DFT results

[PBEsol ΔSCF on r2SCAN+rVV10 geometries] pristine palladium (111) substrate, Ti atom (in C6H18N3Ti; bonded to 3 N, and to 3 Pd of the surface) of the adsorbed product of the step Ti(NMe2)4 → Ti(NMe2)3* + NMe2*, θ = 0.95 nm⁻² (remark: its lab check passed, but had no case like this; its calibration, in a metal, may not carry over; the product may have lower forms; less sure for a transition metal in a compound): BE(Ti 2p3/2) relative to the Fermi edge with single-line experimental calibration = 454.91 eV
[transition-state theory on r2SCAN+rVV10] 2D h-BN (one layer), reaction ZnEt2 → ZnEt* + Et* (dissociative adsorption), lateral cell size 1.35 nm² (remark: this method missed its lab check on barriers): log_10 r for barrier crossing from the gas phase (r in s⁻¹ per unoccupied site, p = 1 Torr, T = 100 °C) = -12.8, log_10 r for barrier crossing from the gas phase (r in s⁻¹ per unoccupied site, p = 1 Torr, T = 200 °C) = -10.1, log_10 r for barrier crossing from the gas phase (r in s⁻¹ per unoccupied site, p = 1 Torr, T = 300 °C) = -8.3, log_10 r for barrier crossing from the gas phase (r in s⁻¹ per unoccupied site, p = 1 Torr, T = 400 °C) = -7.1, log10 k for the surface reaction of the adsorbed reactant (k in s⁻¹, 100 °C) = -6.9, log10 k for the surface reaction of the adsorbed reactant (k in s⁻¹, 200 °C) = -3.0
[DD-RSH-CAM] cubic InAl3As4 (space group P-43m), Ar in an interstitial position, alloy with an ordered atomic arrangement (remark: the carriers may be the host's own; a lower state may be missing; this method missed its lab check): maximum stable charge state = 2 e, lowest thermodynamically stable charge state = 0.00 e
[DD-PBE0 on HSE06 geometries] w-AlN, substitutional Ru impurity at the Al site, charge -1, spin 1, about C3v symmetry, nucleus: Al with 4 N at 1.82 to 1.90 Å, 3.15 Å from the atom with the most spin, mean of 6 alike (remark: the ground state is unsure; the isotropic part lacks core polarization): isotropic component of the aluminum-27 hyperfine interaction = 5.87 MHz, ²⁷Al anisotropic hyperfine constant b (A∥ = a + 2b) = -0.60 MHz